DFT results

Compound  Symmetry  Theory  Result
monoclinic GaZn₃Au₇  C2/m, No. 12  r²SCAN  field gradient Vzz (Ga) 13.4 ×10²¹ V/m²; field gradient's asymmetry (Ga) 0.62; quadrupole coupling size (Ga) 55.3 MHz; highest NQR line (Ga) 29.4 MHz
rhombohedral Sn₂InPd₄Ca  R-3m, No. 166  r²SCAN  mean Bader charge (Ca) 1.36 e; mean Bader charge (Pd) -0.66 e; mean Bader charge (In) 0.74 e; mean Bader charge (Sn) 0.28 e